formula  symmetry  method  remark  excess enthalpy over a mechanical mixture of Pmmm SnGeO$_{4}$ and Pmmm SnSiO$_{4}$ [meV atom⁻¹]
ordered Sn$_{0.5}$Si$_{0.25}$Ge$_{0.25}$O$_{2}$  Pmmm  HSEsol  doubtful: it includes the strain energy of another functional's geometry  -1.794